Calculated properties

HSE12 run on InZnLa2(110) slab in P4/mmm, #123, 13.3 Å film finished: calculated E_gap = 0.00 eV
HSE06 run on AlGaHf in P4/nmm, #129, Sn-on-Ga substitution, 1 in 8 finished: density of states within about 0.4 eV of the Fermi energy = 0.356 states/eV per atom
HSE06 run on fluorite-type Sn2Pt, Sb-on-Pt substitution, 1 in 8 (remark: doubtful) finished: density of states within about 0.4 eV of the Fermi energy = 0.398 states/eV per atom
HSE06 run on Y3NiSn5 in P-62m, (10-10) surface, 13.3 Å film finished: calculated E_gap = 0.00 eV